Simulation summary

PET-MAD-S 1.6 (machine-learned potential) run on AgLaPt2Al2 (P-3m1) finished: lowest ω_opt(Γ) (< 0 if imaginary) = 73.69 cm-1